First-principles data

At the GGA-PBEsol level, B-Ta2O5 (space group C2/c) (-4.5% uniaxial strain along [100]) (remark: doubtful) shows a harmonic mean of the directional hole effective masses of 5.564 m_e.
According to DFT-LDA, a sheet of Mo2S3Te (remark: doubtful) has an electron affinity of 4.74 eV.